DFT results

With r2SCAN, we obtain for Ag3 O8 P2 [P21/c, no. 14] a B/G ratio of 3.16, a P-wave velocity V_P of 4.67 km/s, a shear wave velocity of 2.20 km/s, an average speed of sound of 2.48 km/s, a Debye temp. of 313 K and an amorphous limit of the lattice thermal conductivity of 0.91 W/m-K. Calculations on La1 N1 Rh1 [P42/mmc, no. 131] with r2SCAN yield a real permittivity ε′ at 633 nm of 1.5 and an ε″(633 nm) of 17.